First-principles data

DFT-HSE06 predicts that Ca3Bi3As2PSe3 (Cm) has a bulk elastic modulus of 54 GPa.
EAM (force field) gives WTa$_{11}$ (#65) a bulk elastic modulus of 201 GPa.
MACE-MPA-0 (machine-learned potential) gives Ni$_2$CoWSi$_5$ (#156) a bulk elastic modulus of 173 GPa.
MACE-MPA-0 (machine-learned potential) gives HfTiPd4 (Cmmm) a bulk elastic modulus of 146 GPa.
DFT-PBEsol predicts that RuZr$_3$O (#63) has a bulk elastic modulus of 173 GPa.
DFT-HSE06 predicts that PdLa$_4$PSeS (#10) has a bulk elastic modulus of 73 GPa.
DFT-PBEsol gives LaIr2PdAl4 (R-3m) a bulk elastic modulus of 120 GPa.
PET-OMat-S (machine-learned potential) predicts that InGa7Sb8 (Fmm2) has a bulk elastic modulus of 41 GPa.
DFT-PBEsol gives Ga$_2$CuAuO$_4$ (#187) a bulk elastic modulus of 172 GPa.
DFT-r2SCAN gives Nb$_2$AlYO$_8$ (#5) a bulk elastic modulus of 200 GPa.
PET-OMat-S (machine-learned potential) gives NiY$_2$Si$_2$ (#12) a bulk elastic modulus of 97 GPa.
PET-MAD-S 1.6 (machine-learned potential) predicts that Sn$_3$Zn$_3$TaZr$_2$Mg$_3$ (#2) has a bulk elastic modulus of 83 GPa.
DFT-PBEsol gives Ga$_{13}$N$_2$ (#166) a bulk elastic modulus of 71 GPa.
SevenNet-l3i5 (machine-learned potential) gives Sr$_2$Si$_2$S$_5$O (#139) a bulk elastic modulus of 77 GPa.
PET-OMAD-S (machine-learned potential) gives Ga6Al2As7Sb (Cm) a bulk elastic modulus of 62 GPa.
PET-OMAD-S (machine-learned potential) predicts that Sn$_2$Ge$_7$Si$_3$ (#8) has a bulk elastic modulus of 63 GPa.